When Ga3Al4As4Sb3 [R3m] is calculated with AM05, the calculated band gap is 0.45 eV.

When Ti8Al4CN3 [P-3m1] is calculated with DFT-PBEsol, the density of states within about 0.4 eV of the Fermi energy is 0.432 states/eV per atom.

We ran Stillinger-Weber (force field) on Zn₄SeSTe₂ [C2, #5] and found that its volume per atom is 24.9 Å³/atom.

We ran DFT-r2SCAN on K$_{2}$Sn$_{2}$O$_{5}$ [C2/m] (remark: doubtful) and found that its hole effective mass (harmonic mean over directions) is 4.602 m_e.

We ran rMS-RPBEl on In$_{3}$Ga$_{2}$BSb$_{6}$ [P3m1] (-2% biaxial strain in the (11-20) plane) and found that its strain energy is 6.144 meV per atom and its mean biaxial stress (tension positive) is -1.903 GPa.

We ran DFT-r2SCAN on monoclinic ScOF [P21/c] (-1% biaxial strain in the (001) plane) and found that its maximum first-shell bond length around fluorine is 2.285 Å and its lattice strain perpendicular to the (001) planes is 0.707 %.

When CSe$_{2}$ [Cmce] is calculated with r2SCAN+rVV10, the mass density is 3.329 g/cm³, the mean NN distance is 1.694 Å, the cell length a is 6.563 Å, the length of lattice vector b is 5.806 Å, the length of lattice vector c is 8.900 Å and the minimum C–neighbor distance d$_{min}$ is 1.694 Å.

When Fe₂TeSeS₂ [Pm] (+1% equibiaxial strain in (100)) is calculated with MACE-MPA-0 (machine-learned potential), the volume per atom is 16.4 Å³/atom.

We ran DD-r2SCANH on orthorhombic CaZrO$_{3}$ and found that its calculated band gap is 6.48 eV.

When Sr2MgHg3 [Cm] is calculated with MACE-MPA-0 (machine-learned potential), the compression modulus is 25 GPa.

We ran SCAN+rVV10 on InAlO3 [R3c] and found that its conduction-band effective mass is 0.31 m_e.

When Ag$_{5}$Se$_{2}$Cl [C2/m] (+0.8% biaxial strain in the (001) plane) is calculated with DFT-HSE06, the conduction-band effective mass is 0.23 m_e.

We ran MS2 on Ge$_{6}$Se$_{5}$Te [C2/m] (at 4 GPa) and found that its volume per atom is 21.2 Å³/atom.

When Cs2ZnSi [Cmcm] (-3% biaxial strain in the (001) plane, other dimensions held) is calculated with DFT (LDA), the hole effective mass (harmonic mean over directions) is 0.538 m_e.

When Cr3Fe3Ga2 [Pmmm] is calculated with DFT-PBEsol (remark: doubtful), the volume per atom is 11.6 Å³/atom.

When RuRhCo$_{2}$Al$_{4}$ [I4/mmm] is calculated with SCAN+rVV10 (remark: doubtful: it includes the strain energy of another functional's geometry), the E$_{f}$ is -0.90 eV per atom.